compound, functional, remark, activation energy from the adsorbed reactant [eV]
the reaction cyclo[CCHCHCHCHCH]* → cyclo[CCCHCHCHCH]* + H* on Si/Ti-terminated C54-TiSi2(131) (axes a < b < c), rev-vdW-DF2, this method missed its lab check, 0.87